Computed values

compound & case & functional & remark & energy change on moving the solute from a substitutional site in bulk RhAl to the most stable segregation site [eV] \\
\hline
Ni substituting for Al at the Σ3 (112)[1-10] symmetric tilt grain boundary in CsCl-type RhAl & one solute atom per 0.87 nm² & RPBE & not checked against measurements & -0.24 \\